Computed values

| Formula | Space group | System | Theory | Remark | Result |
|---|---|---|---|---|---|
| quartz (SiO₂) | P3₂21 | silicon-site lead (Pb(Si)), charge +1, spin 1/2, about C1 symmetry, nucleus: O with 2 Si at 1.59 to 1.64 Å, 2.49 Å from the atom with the most spin | PBEsol on HSE06 geometries | HSE06, which gave the structure, may spread the hole too far | isotropic ¹⁷O hyperfine coupling a -2.03 MHz; axial ¹⁷O hyperfine coupling b (A∥ = a + 2b) -15.7 MHz; quadrupole coupling eQVzz/h of ¹⁷O -4.57 MHz; net spin on the atom (in its Voronoi cell) 0.096 electrons |
| diamond-cubic Ge | Fd3̄m | substitutional aluminum next to substitutional arsenic (Al(Ge)–As(Ge)), at the measured lattice, charge 0, atom: As with 1 Al at 2.48 Å and 3 Ge at 2.48 Å, part of the defect | r2SCAN ΔSCF | such values missed their lab check; one k-point can split like atoms by about 0.3 eV | core-level As 3d binding-energy shift (relative to As on Ge's site at charge +1) -0.48 eV; initial-state part of the As 3d shift (relative to As on Ge's site at charge +1) -0.56 eV; final-state (screening) part of the As 3d shift (relative to As on Ge's site at charge +1) 0.08 eV |